Simulation summary

* CsBa2SnS4Cl [P21/c]: r2SCAN+rVV10 calculated density 4.15 g/cm^3, E_hull (compound itself excluded from the hull) -18 meV atom⁻¹, atomization energy per atom 4.35 eV/atom [expt.: CsBa2SnS4Cl (α, monoclinic): density 4.17 g/cm³ (calculated from X-ray cell)]
* Ca2Pt7AlP3 [I-4m2]: DFT (r2SCAN) calculated density 11.99 g/cm^3, E_hull (compound itself excluded from the hull) -18 meV atom⁻¹, atomization energy per atom 5.45 eV/atom, electronic DOS g(E_F) 0.30 per eV per atom
* NaWO3 [Pm-3m]: r2SCAN+rVV10 calculated band gap 0.0 eV
* Al2 Cs1 Li1 Sb2 [P3m1]: DFT (r2SCAN) calculated band gap 0.7 eV